one Au atom adsorbed on the Ag(111) slab with an applied equibiaxial tensile strain of 3% / r²SCAN+rVV10 / shortest distance to an Ag atom at the most stable adsorption site 2.69 Å / h_ad at the global-minimum site (zero at the clean surface's outermost atom) 2.00 Å / net atomic charge from Bader analysis at the most stable site -0.34 e / Hirshfeld spin moment (absolute value) of the adsorbed atom at its global-minimum adsorption site 0.00 Bohr magnetons / energy in the hcp hollow less that in the fcc hollow 0.019 eV